compound; symmetry; system; theory; remark; result
intermetallic TiIrRhCd; F-43m, No. 216; -; PBEsol+DMFT; -; "maximum dynamically screened moment of a d shell in the paramagnetic state 0.031 μB; instantaneous d-shell moment (maximum over sites) 1.544 μB; QP mass enhancement 1.102"
C4H12F4O2Se2Sn2; P-1, No. 2; +2.4% uniaxial strain along [100], other dimensions held; HSE06+D3; -; calculated direct gap E_g,dir 5.097 eV
BSiPN4; R3, No. 146; -; DFT (PBEsol); -; volume 11.8 Å^3/atom
intermetallic Lu3Co2Zn; P4/mmm, No. 123; -; HSE06 hybrid DFT; doubtful; formation energy -0.40 eV per atom
intermetallic EuNi2Ga; P6_3/mmc, No. 194; -; PBEsol+SOC; -; net spin moment 1.70 μB per atom
intermetallic Ir7Hg; Fm-3m, No. 225; on the lattice of Ir7In; SG4; -; "polycrystalline longitudinal elastic wave velocity v_l 5.150 km/s; v_t (polycrystal) 2.795 km/s; θ_D from elastic constants 380.2 K"
intermetallic BaSrHgPb; F-43m, No. 216; -; BEEF-vdW; doubtful: the gap is so narrow that the bands may be crossed or inverted; calculated direct gap E_g,dir 0.450 eV
calcium copper zinc phosphide (Ca3Cu2Zn2P4); P-3m1, No. 164; -; DFT (PBEsol); -; bulk modulus 78 GPa
intermetallic MnGaAl; P4_2/mmc, No. 131; -; DFT (PBEsol); -; calculated energy gap 0.00 eV
CsKReBr6; F-43m; -; DFT (PBEsol); "not the ground state; without LO-TO splitting"; highest-frequency Γ mode without LO–TO splitting 214 cm⁻¹
Fe2Co5Ni; I4/mmm; -; DFT (PBEsol); -; net spin moment 1.68 μB per atom
In2Se; C2/m; at 4 GPa; BEEF-vdW; doubtful: it includes the strain energy of another functional's geometry; enthalpy with the Pnnm phase taken as zero -76.43 meV atom⁻¹